Computed values

According to LAK on r2SCAN geometries, an O atom (bonded to 1 In and 2 Ga; 3.15 Å from the defect) at an O vacancy (charge 0; the missing O was bonded to 2 Ga and 1 Zn; nearest metals Ga at 1.6 Å, Ga at 1.6 Å, Zn at 2.0 Å, Zn at 3.8 Å and In at 3.8 Å) in amorphous InGaZnO4 (remark: such values missed their lab check; a learned potential made the glass) has a quadrupole coupling C_Q of ¹⁷O of 5.43 MHz.